r²SCANh run on BiRb3Se3 (space group P213) finished: volume = 38 Å3/atom